compound; system; functional; remark; result
grain-boundary diffusion of Al along the (10-13)[1-210] symmetric tilt boundary of hcp Ru; -; r²SCAN; this method missed its lab check; "migration barrier of the pair of substitutional Al and a vacancy on Ru sites (along [1-210]) 1.16 eV; migration barrier of the pair of substitutional Al and a vacancy on Ru sites (along [30-3-2]) 2.80 eV"
Al diffusion along the coincidence interface of Ru(0001) with N-terminated TiN(111); matched at 16:13 surface cells, rotated by 13.9°, TiN strained by 0.3% and 0.3%; RPBE; "the same calculation in r2SCAN missed its lab check; an idealized interface"; "migration barrier of the pair of substitutional Al and a vacancy on Ru sites (along [2-1-10]) 2.19 eV; migration barrier of the pair of substitutional Al and a vacancy on Ru sites (along [01-10]) 2.19 eV"